Within DFT-r2SCAN, Rb2Zn3BeF12 (space group R-3m) is found to have a magnetic moment per atom of 0.1 μ_B/atom.
CuGd2CsSe3S (space group #63) was studied in r2SCAN+rVV10, where its electric field gradient V_zz at Cs equals -4.57 ×10²¹ V/m², its EFG asymmetry parameter η at the Cs site equals 0.81, its unsigned quadrupole coupling constant (QCC) of Cs equals 0.379 MHz, its highest pure quadrupole resonance frequency of cesium equals 0.075 MHz, its electric field gradient V_zz at Gd equals 2.00 ×10²¹ V/m² and its EFG asymmetry parameter η at the Gd site equals 0.65.